Computed values

β-Si3N4(0001) with 6.0 Cl and 6.0 NH per nm², etch step (*N)2(*NH)SiCl + HF(g) + NH3(g) → (*N)(*NH)SiClF + *NH + NH3(g) (HF breaking the Si-N back bond (to *N), with NH3 as the proton's relay), 1.50 nm² cell / r2SCAN+rVV10 (remark: one edge is a state of the slab's back) / highest occupied level of the slab (before the step, relative to vacuum) -6.42 eV / lowest unoccupied level of the slab (before the step, relative to vacuum) -1.85 eV / highest occupied level of the slab (after the step, with any gaseous product gone, relative to vacuum) -6.52 eV / lowest unoccupied level of the slab (after the step, with any gaseous product gone, relative to vacuum) -1.93 eV